HSE06 ΔSCF on r2SCAN+rVV10 geometries gives a surface Hf atom (bonded to 5 O and F, and to Cl of the adsorbate; 3.4 Å below the adsorbate-free surface's top heavy atom) beside intact adsorbed AlCl3 on amorphous HfO2 with 6.7 F per nm² (coverage 0.84 per nm²) (remark: its lab check passed, but had no case like this; one small patch, and a learned potential made the glass; the surface is metastable, as it has a lower form; less sure for a transition metal in a compound) a Hf 4f7/2 chemical shift referenced to the substrate's own Hf 4f7/2 line of 0.63 eV.